planar-constrained hexagonal h-AlN with 4.17% of the cations replaced by Be and 4.17% by Ge, stress-free, one quasi-random Al44Be2Ge2N48 cell / HSE06 on r²SCAN+rVV10 geometries (remark: not checked against measurements) / valence band offset relative to the wurtzite phase (anion-aligned): 1.13 eV / conduction band minimum relative to that of the wurtzite phase, anion-aligned: 0.05 eV
zinc blende GaN with P on 4.17% of the anion sites, stress-free, Ga48P2N46 cell / HSE06 on r²SCAN+rVV10 geometries (remark: not checked against measurements) / valence band offset relative to the wurtzite phase (anion-aligned): -0.14 eV / conduction band minimum relative to that of the wurtzite phase, anion-aligned: -0.28 eV